Computed values

With PBEsol, we obtain for Fe7Pb in I4/mmm a bulk modulus K of 173 GPa.

Calculations on Co2PdB in No. 63 with PET-OMat-S (machine-learned potential) yield a bulk modulus K of 203 GPa.

With PET-OMat-S (machine-learned potential), we obtain for SnTe3 in No. 129 a bulk modulus K of 44 GPa.

With PET-OMat-S (machine-learned potential), we obtain for Pd6In2SnSb in P-6m2 a bulk modulus K of 111 GPa.